Simulation summary

Ga7AlAs8 (F-43m), Ta on Al's site, an ordered alloy by r²SCAN -> closest tantalum–arsenic distance, charge state +1 2.51 Å, Ta dopant offset from the lattice site at q = +1 0.04 Å, closest tantalum–arsenic distance, charge state 0 2.52 Å, Ta dopant offset from the lattice site at q = 0 0.02 Å